First-principles data

The germanium–fluorine complex (Ge_{Si}–F_{O}) in quartz (SiO2) (space group P3221) (charge 0, spin 1/2, about C1 symmetry, nucleus: F with 1 Si at 1.58 Å, part of the defect, 2.93 Å from the atom with the most spin) was studied in PBEsol on HSE06 geometries (remark: in a test radical the isotropic part was over 25% off the all-electron value), where its isotropic ¹⁹F hyperfine coupling a equals 12.7 MHz and its axial ¹⁹F hyperfine coupling b (A∥ = a + 2b) equals 1.61 MHz.
a free-standing (111) film of 5 cation layers cut from polar orthorhombic (Pca21) HfO2 (polar axis c, with 1 × (O²⁻ added on the positive face and O²⁻ taken off on the negative face) per 45 Å² cell) was studied in r2SCAN+rVV10 (remark: not checked against measurements), where its mean bond length of O bound to 2 cations (at the polarization's positive face) equals 1.98 Å, its mean Bader charge of O bound to 2 cations (at the polarization's positive face) equals -1.26 e, its mean bond length of O bound to 3 cations (at the polarization's positive face) equals 2.17 Å, its mean Bader charge of O bound to 3 cations (at the polarization's positive face) equals -1.33 e, its mean bond length of O bound to 4 cations (at the polarization's positive face) equals 2.18 Å and its mean Bader charge of O bound to 4 cations (at the polarization's positive face) equals -1.34 e.
An O atom (bonded to 1 In, 1 Ga and 2 Zn at 1.89 to 2.25 Å) in a-InGaZnO4 cooled at a rate of 3 × 10¹² K/s (defect-free, quenched sample 2) was studied in r2SCAN with semicore states (remark: such values missed their lab check; a learned potential made the glass), where its quadrupole coupling C_Q of ¹⁷O equals -1.88 MHz.
Within optB88-vdW//rev-vdW-DF2, the step from cyclo[CCCH2CHCHCCHCH]* and O* (initial state) to cyclo[CCCHCHCCHCHCH]* and OH* (final state) on the Rh(111) facet (remark: the same calculation in rev-vdW-DF2 missed its lab check) is found to have an activation barrier from the separately adsorbed reactants of 1.21 eV.